Ni$_2$Ga$_3$ in P$\bar{3}$m1 | GGA-PBEsol (remark: without LO-TO splitting) | top optical phonon: 270 cm⁻¹
Pt, uniaxially strained by -2.4% along [110], zero transverse strain | DFT-LDA | calculated band gap: 0.00 eV [experimental value: unstrained Pt (Fm-3m): band gap = 0 eV (a metal, no gap)]